First-principles data

Q: What does DD-PBE0 on HSE06 geometries give for a complex of a H interstitial defect and Al-site Zr (H$_{\mathrm{i}}$–Zr$_{\mathrm{Al}}$) in wurtzite aluminum nitride (charge -1, spin 1/2, about Cs symmetry, nucleus: Al with 4 N at 1.85 to 1.91 Å, 3.06 Å from the atom with the most spin) (remark: the isotropic part lacks core polarization)?
A: The isotropic ²⁷Al HFCC is 27.3 MHz and the ²⁷Al anisotropic hyperfine constant b (A∥ = a + 2b) is 0.49 MHz.

Task: estimate the r2SCAN on HSE06 geometries result for C on O's site next to C on O's site in alpha-Al2O3 (space group R-3c) (charge +1, spin 1/2, about C1 symmetry, nucleus: Al with 5 O at 1.84 to 2.02 Å and 1 C at 2.10 Å, 3.0 Å from the atom with the most spin) (remark: the isotropic part lacks core polarization).
Answer: isotropic ²⁷Al HFCC 165 MHz and ²⁷Al anisotropic hyperfine constant b (A∥ = a + 2b) 11.2 MHz